DFT results

- HfZrFe7 (Cm): DFT-PBEsol net spin moment 1.44 μB per atom
- Sc$_{4}$PtCo$_{2}$Ga (R$\bar{3}$m, no. 166): HSE12s net spin moment 0.30 μB per atom
- B19 TiAu, under 10 GPa: LDA (VWN) (remark: doubtful: the smearing may have much effect on the result) net spin moment 0.00 μB per atom
- La$_{2}$MnFeO$_{6}$ (R$\bar{3}$, no. 148): hybrid DFT (HSE06) net spin moment 0.70 μB per atom